Simulation summary

a mean-field microkinetic model on optB88-vdW//rev-vdW-DF2 (worse than guessing on published processes) run on ABC-type thermal Ir ALD on Ir(111) (A = Ir(hfac)(CO)2, B = O2, C = CH3OH), doses: 10 Pa for 2 s then 100 Pa for 10 s then 100 Pa for 10 s, with 5 s purges, hfac: hexafluoroacetylacetonate (remark: this model missed its lab check; the model has no sink for the precursor's carbon, so any that stays limits growth; self-limited growth) finished: net Ir growth per cycle at 300 °C = 0.84 atoms/nm²
r2SCAN+rVV10//rev-vdW-DF2 run on Hf(NH2)Cp2Cl2 adsorbed on Hf/N-terminated HfN(100) (remark: the same calculation in rev-vdW-DF2 missed its lab check; an adsorbate's ring lies on the surface, and has nearly left its metal) finished: formation energy referenced to solid Hf and gas-phase CH4, HCl, NH3 and H2 = 3.21 eV
PBEsol ΔSCF on r2SCAN+rVV10 geometries run on bare TiN(100) surface, Co atom (in C11H10Co2O5; bonded to 5 C and Co, and to Ti of the surface) of the adsorbed product of the step CCTBA → CO* + C11H10Co2O5* (CCTBA dissociates at its Co-C bond), θ = 0.86 nm⁻² (remark: its lab check passed, but had no case like this; its calibration, in a metal, may not carry over; the product may have lower forms; less sure for a transition metal in a compound) finished: Co 2p3/2 core-level binding energy relative to EF (calibrated against one experimental peak) = 779.99 eV
ωB97M-V//r2SCAN+rVV10 run on Zr(NEtMe)4 adsorbed on bare rutile TiO2(110), intact molecule, surface coverage 0.65 nm^-2 (remark: not checked against measurements; partly dissociated, with a bond stretched by over 18%; depends on the slab's thickness; at best metastable, as a reacted form is lower in r2SCAN+rVV10; a bond of the surface opens) finished: Ead (negative values indicate attraction to the surface) = -2.00 eV
transition-state theory with Eckart tunneling on r2SCAN-D4//ωB97X-D3(BJ) run on the gas-phase abstraction MoH2(EtCp)2 + H → MoH2(cyclo[C(CHCH3)CHCHCHCH])(EtCp) + H2 (remark: not checked against measurements) finished: log₁₀ of the rate coefficient in cm³ molecule⁻¹ s⁻¹ at 100 °C in the high-pressure limit = -10.6, log₁₀ of the rate coefficient in cm³ molecule⁻¹ s⁻¹ at 200 °C in the high-pressure limit = -10.6, log₁₀ of the rate coefficient in cm³ molecule⁻¹ s⁻¹ at 300 °C in the high-pressure limit = -10.6, log₁₀ of the rate coefficient in cm³ molecule⁻¹ s⁻¹ at 400 °C in the high-pressure limit = -10.5
optB88-vdW//rev-vdW-DF2 run on reaction ZrCp2Cl2* + Al(C2H5)3* → Al(C2H5)3Cl* + ZrCp2Cl* on Al-terminated D023-ZrAl3(110) (remark: the same calculation in rev-vdW-DF2 missed its lab check) finished: Ea relative to separately adsorbed reactants = 0.43 eV
r2SCAN+rVV10 run on β-Si3N4(0001) surface terminated with 6.0 NH2 and 6.0 NH per nm², band of the symmetric N-H stretch of weakly hydrogen-bonded NH2 bonded to Si (3 modes per cell) at the reacting site before the step N-H* + SiPh(OMe)3 → N-SiPh(OMe)2* + MeOH, 1.5 nm² supercell (remark: such values missed their lab check in r2SCAN+rVV10) finished: harmonic band position averaged over modes with intensities as weights = 3498 cm-1, harmonic wavenumber after deuteration (H → D) = 2529 cm-1
HSE06 ΔSCF on r2SCAN geometries run on bixbyite In2O3 (Ia-3), germanium-magnesium pair (Ge_{In}–Mg_{In}), charge 0, on the In site with 6 O at 2.18 Å and the In site with 6 O at 2.13 to 2.23 Å, atom: Mg with 6 O at 2.06 to 2.38 Å, part of the defect (remark: such values missed their lab check, which had only other elements; the frozen core may make Mg's shifts 10 to 20% too large) finished: Mg 2p BE shift referenced to the magnesium-on-indium defect with charge -1 = 0.56 eV
r2SCAN+rVV10//rev-vdW-DF2 run on Si3H8* dissociation to SiH3SiHSiH3* and H* on the Ni/Si-terminated NiSi(111) surface at a preadsorbed Cl coverage of 6.9 nm⁻², 1.16 nm² surface supercell (remark: the same calculation in rev-vdW-DF2 missed its lab check on clean surfaces' barriers; no saddle was found on the path) finished: energy of the highest point on the proposed path relative to the gas-phase reactant = 0.30 eV
ωB97M-V/SMD//B3LYP-D4 with no outer waters run on [Cr(C2H7NO)(C2H8NO)(OH)(H2O)2]3+ in water, octahedral, quartet, ligand bound by 2 alcohol OH and 1 amine N, protonated at amine N and coordinated alcohol O ×2; ligand, in any protonation state: ethanolamine finished: lowest Wiberg bond order from Cr to the ligand's alcohol OH = 0.28, highest Wiberg bond order from Cr to the ligand's alcohol OH = 0.29, Wiberg bond index (WBI) for Cr–N(amine) = 0.43, Cr–hydroxido Wiberg BO = 0.63, minimum Cr–water Wiberg bond order = 0.33, max. WBI(Cr–OH2) = 0.34
r2SCAN with half a core hole run on amorphous InGaZnO4 (cooled at 3 K/ps), O atom (neighbours Zn at 1.87 Å (which has 4 O), Ga at 1.93 Å (5 O), In at 2.09 Å (5 O)), defect-free, quenched sample 5, 1 eV broadening, energy scale calibrated to ZnO's measured peak (remark: not checked against measurements; a learned potential made the glass) finished: oxygen K-edge photoabsorption cross section at peak 1 of 3 = 0.93 Mb, absolute height of the 2nd of 3 peaks in the oxygen K-edge absorption spectrum = 1.03 Mb, σ_peak (O K-edge XAS, peak 3 of 3) = 0.56 Mb
RPBE//rev-vdW-DF2 run on CH3CH2OH(ads) → CH3CHOH(ads) + H(ads) on the Pt(111) surface (remark: not checked against measurements) finished: surface reaction energy ΔE, each adsorbate in its own cell = -0.12 eV
HSE06 run on intralayer Re interstitial in free-standing monolayer 2H-MoS2 finished: equilibrium charge state at midgap = 0.00 e, highest accessible stable charge state q = 1 e, smallest stable q (signed) = -1 e
ωB97M-V/C-PCM//B3LYP-D4 run on the aqueous cleavage of the Si-O bond of Si(OH)3-OSi(OSiH3)3 (a cluster model of SiO2) by water (helped by H3PO4), 3 further explicit waters, etchant at 1 mol/L, associative path (remark: this method missed its lab check; the change with temperature is unreliable) finished: log10 of the Eyring rate constant per bond (s⁻¹) at 80 °C and 1 M etchant = 1.6, log10 of the Eyring rate constant per bond (s⁻¹) at 160 °C and 1 M etchant = 1.6
HSE06 on r2SCAN geometries run on amorphous In-Zn mixed oxide with a molar In-to-Zn ratio of 1:3, O atom (bonded to 2 In and 1 Zn; 3.57 Å from the defect) at an O vacancy (charge 0; the missing O was bonded to 3 In and 1 Zn; nearest metals In at 1.8 Å, In at 2.0 Å, Zn at 2.5 Å, In at 2.7 Å and In at 3.5 Å) (remark: such values missed their lab check; a learned potential made the glass; it may ionize in a larger cell) finished: ¹⁷O quadrupolar coupling constant C_Q = 5.15 MHz
HSE06 run on MgO, platinum replacing magnesium (Pt_{Mg}), charge -1, spin 1/2, about D4h symmetry, nucleus: Pt with 6 O at 2.24 to 2.45 Å, part of the defect and with the most spin (remark: transition-metal guests' couplings missed their lab check; much of the isotropic part may be the PAW potential's error; the orbital term is left out, and may be large) finished: ¹⁹⁵Pt principal hyperfine coupling constant (smallest in magnitude) = -2314 MHz, ¹⁹⁵Pt hyperfine A-tensor eigenvalue of intermediate magnitude = -2314 MHz, ¹⁹⁵Pt hyperfine A-tensor eigenvalue of greatest magnitude = -3191 MHz, ¹⁹⁵Pt isotropic hyperfine constant from core spin polarization = -1555 MHz
HSE06 run on rutile GeO2, copper replacing germanium (Cu_{Ge}), net spin moment: 3 μB for charge 0, 2 μB for charge -1 (remark: such values missed their lab check) finished: 1D effective phonon energy ħΩ, charge 0, 0/-1 CCD = 36 meV, ΔE_rel at q = -1, initial geometry q = 0 = 1.13 eV, SHR in charge state -1, from the geometry of charge state 0 = 23, 1D effective phonon energy ħΩ, charge -1, 0/-1 CCD = 42 meV, full width at half maximum of the emission band at 0 K for electron capture at charge 0 = 0.58 eV
ωB97X-D3(BJ) run on transition state of the gas-phase protolysis Ta((CH3)3CN)(N(CH3)2)3 + (CH3)2NNH2 → Ta(CH3N(CH3)NH)((CH3)3CN)(N(CH3)2)2 + HN(CH3)2, on the singlet surface finished: incipient H–N bond distance = 1.33 Å, Mayer bond order of the developing hydrogen–nitrogen bond = 0.42
r2SCAN run on rutile O2Sn (P4_2/mnm), nitrogen replacing oxygen (N_{O}), net spin moment: 1 μB for charge 0, 0 μB for charge -1 finished: ΔQ (0/-1) = 2.34 amu^½ Å, largest atom displacement on changing charge state, 0/-1 = 0.12 Å
HSE06 run on interstitial O near the interface of amorphous HfO2 on amorphous Al2O3, 0.3 Å into the amorphous Al2O3 from interface 2, bonded to 2 Al + 1 Hf at charge 0, bonded to 2 Al + 1 Hf at charge -2 (remark: one site in one model; shallow levels aren't counted; includes a wider rearrangement of the stack; the defect moves or rebonds away from this site) finished: thermodynamically stable charge state with EF at the valence band maximum of amorphous HfO2 = 0.00 e, stable charge q with the Fermi energy at the amorphous HfO2 conduction-band edge = -2 e
harmonic transition-state theory on optB88-vdW//rev-vdW-DF2 run on reaction Mo(acac)3* → Mo(acac)2* + acac* on Mo(110) predosed with 8.0 CO per nm², 1.75 nm² cell, acac: acetylacetonate (remark: the same calculation in rev-vdW-DF2 missed its lab check on clean surfaces' barriers; a lower path may have been missed; may be too fast, as any rise to the separated fragments isn't counted) finished: log₁₀ of the forward rate constant kf (s⁻¹) at 200 °C = 8.5, log₁₀ of the forward rate constant kf (s⁻¹) at 300 °C = 9.5, log₁₀ of the forward rate constant kf (s⁻¹) at 400 °C = 10.2
RPBE + harmonic transition-state theory on rescaled rev-vdW-DF2 geometries and vibrations run on inward C transport at the C54-TiSi2(131) surface terminated by both Si and Ti, axes a < b < c, 1.4 C atoms/nm², from its most stable site up to 2.15 Å deep to that 2.15 to 4.3 Å deep (remark: not checked against measurements; a host atom moved far off its site) finished: log₁₀ rate constant (s⁻¹) at 200 °C = -1.6, log₁₀ rate constant (s⁻¹) at 300 °C = 0.9, log₁₀ rate constant (s⁻¹) at 400 °C = 2.7
HSE06 ΔSCF on r2SCAN+rVV10 geometries run on SiO2 (amorphous, 4.1 surface OH per nm²), N atom (in a molecule with no bond to the surface; bonded to 2 C and Zr; one of 3 alike) of intact adsorbed ZrCp(NMe2)3, θ = 0.69 nm⁻² (remark: not checked against measurements; one small patch, and a learned potential made the glass; the surface is metastable, as it has a lower form; at best metastable, as a reacted form is lower) finished: ΔBE N 1s vs. isolated ZrCp(NMe2)3 molecule (N bonded to 2 C and Zr, 3-atom average) = 0.65 eV
PBEsol on HSE06 geometries run on hexagonal La2O3, fluorine-zirconium pair (F_{O}–Zr_{La}), charge +1, spin 1/2, on the O site with 6 La at a mean 2.73 Å, about C1 symmetry, nucleus: O with 1 Zr at 2.14 Å and 3 La at 2.31 to 2.37 Å, 2.14 Å from the atom with the most spin (remark: the sign means little, as η is near 1) finished: ¹⁷O quadrupolar coupling constant CQ = 1.02 MHz